Simulation summary

| Formula | System | Theory | Remark | Adsorption energy for molecular (undissociated) adsorption, negative if favourable [eV] |
|---|---|---|---|---|
| NH$_{2}$/NH-terminated amorphous Si$_{3}$N$_{4}$ (4.3 NH$_{2}$/nm², 4.3 NH/nm²) | trichloro(cyclopentadienyl)hafnium adsorbed on a full inhibitor layer of acetic acid (bound by AcOH + NH2* → C2H3O2* + NH3; 4.3 per nm²), less one molecule per cell,, 1.16 nm² cell | ωB97M-V//r2SCAN+rVV10 | not checked against measurements; one patch of a glass that a learned potential made; the slab has a lower form | -1.71 |
| clean (110) facet of W | AlCl3 adsorbed on a full inhibitor layer of butanethiol (bound by BuSH → C4H9* + S* + ½ H2; 2.7 per nm²), less one molecule per cell,, 1.48 nm² cell | rev-vdW-DF2//r2SCAN+rVV10 | not checked against measurements | -2.33 |
| a-SiO$_{2}$ slab with 4.1 surface OH per nm² | SnCl4 adsorbed, 1.45 nm² cell | HSE06-D3(BJ)//r2SCAN+rVV10 | not checked against measurements; one patch of a glass that a learned potential made; the slab has a lower form | -0.83 |
| amorphous Al2O3 with 7.2 OH per nm² | dicarbonyl(methylcyclopentadienyl)(nitrosyl)molybdenum adsorbed on a full inhibitor layer of bis(dimethylamino)dimethylsilane (bound by SiMe2(NMe2)2 + H* → SiC4H12N* + C2H7N; 1.8 per nm²), 1.11 nm² cell | optB88-vdW//r2SCAN+rVV10 | not checked against measurements; one patch of a glass that a learned potential made; the slab has a lower form | -0.84 |
| clean (0001) facet of Ru | bis(ethylcyclopentadienyl)ruthenium adsorbed on a full inhibitor layer of isopropanol (bound by iPrOH → C3H7O* + ½ H2; 3.8 per nm²), 1.57 nm² cell | r2SCAN+rVV10 | not checked against measurements | -0.64 |
| amorphous HfO2 with 6.7 OH per nm² | (cyclopentadienyl)tris(dimethylamido)hafnium adsorbed on a full inhibitor layer of acetylacetone (enol) (bound by Hacac + OH* → C5H7O2* + H2O; 3.3 per nm²), 1.19 nm² cell | HSE06-D3(BJ)//r2SCAN+rVV10 | not checked against measurements; one patch of a glass that a learned potential made | -0.78 |
| bare TiN(100) | MoO2Cl2 adsorbed on a full inhibitor layer of pyridine (bound by pyridine → C5H4N* + ½ H2; 4.5 per nm²), 1.78 nm² cell | optB88-vdW//r2SCAN+rVV10 | not checked against measurements; the adsorbed precursor is ionized, so this holds only at about one per cell | -1.15 |
| a-Ta$_{2}$O$_{5}$ slab with 4.7 surface OH per nm² | MoO2Cl2 adsorbed on a full inhibitor layer of butanethiol (bound by BuSH + OH* → C4H9S* + H2O; 3.1 per nm²), 1.27 nm² cell | optB88-vdW//r2SCAN+rVV10 | not checked against measurements; includes a rearrangement of the surface; one patch of a glass that a learned potential made; the slab has a lower form | -0.92 |
| clean (110) facet of Mo | MoOCl4 adsorbed on a full inhibitor layer of 3-hexyne (bound by hexyne → C6H9* + ½ H2; 3.3 per nm²), less one molecule per cell,, 1.54 nm² cell | r2SCAN+rVV10 | not checked against measurements | -4.83 |
| Cl/Si(100)-(2×1) at one Cl per dimer atom | Mo(CO)6 adsorbed, 1.18 nm² cell | r2SCAN+rVV10 | not checked against measurements | -0.33 |
| bare Cu(111) | bis(cyclopentadienyl)cobalt adsorbed on a full inhibitor layer of acetylacetone (enol) (bound by Hacac → C5H7O2* + ½ H2; 2.7 per nm²), less one molecule per cell,, 1.48 nm² cell | rev-vdW-DF2//r2SCAN+rVV10 | not checked against measurements | -1.04 |